DFT results

Pt5RuTi2 [Pbam], neutral Ru antisite on the Pt site (Ru_Pt) (site 3 of 3), vs. pure elements, 32 atoms/cell
functional: HSE
remark: doubtful: it includes the strain energy of another functional's geometry
formation enthalpy: 0.67 eV

Mg5S3Te2 [Immm]
functional: GGA-PBEsol
mean atomic volume: 20.7 Å³/atom